crystal	symmetry	system	theory	calculated minimum vertical band gap [eV]
Ti2CO2	I-4m2	(100) surface, 9.8 Å thin film	HSE	0.879
scandium aluminate	R3c	(11-20) surface, 10.1 Å thin film	GGA-PBEsol	3.870